DFT results

r2SCAN run on CaMg14Cu in Amm2 finished: unscreened plasma frequency = 4.83 eV, Fermi velocity vF (rms) = 7.11 ×10⁵ m/s, product of resistivity and mean free path = 16.1 ×10⁻¹⁶ Ω m², minimum plasma energy ħω_p = 4.01 eV, ωp,max = 5.34 eV, product of resistivity and electron mean free path along the most favourable axis = 13.9 ×10⁻¹⁶ Ω m²
r2SCAN run on Pu₂Tc₂Ge₂C in C2/m, no. 12 finished: unscreened plasma frequency = 1.68 eV, Fermi velocity vF (rms) = 1.62 ×10⁵ m/s, product of resistivity and mean free path = 30.9 ×10⁻¹⁶ Ω m², minimum plasma energy ħω_p = 1.49 eV, ωp,max = 1.91 eV, product of resistivity and electron mean free path along the most favourable axis = 26.2 ×10⁻¹⁶ Ω m²
r2SCAN run on SmCd₂ in P6/mmm, no. 191 finished: unscreened plasma frequency = 4.79 eV, Fermi velocity vF (rms) = 5.61 ×10⁵ m/s, product of resistivity and mean free path = 12.8 ×10⁻¹⁶ Ω m², minimum plasma energy ħω_p = 4.17 eV, ωp,max = 5.83 eV, product of resistivity and electron mean free path along the most favourable axis = 8.44 ×10⁻¹⁶ Ω m²
r2SCAN run on NbRuRhGe in I-4m2 finished: unscreened plasma frequency = 2.91 eV, Fermi velocity vF (rms) = 4.11 ×10⁵ m/s, product of resistivity and mean free path = 27.2 ×10⁻¹⁶ Ω m², minimum plasma energy ħω_p = 2.29 eV, ωp,max = 3.86 eV, product of resistivity and electron mean free path along the most favourable axis = 16.4 ×10⁻¹⁶ Ω m²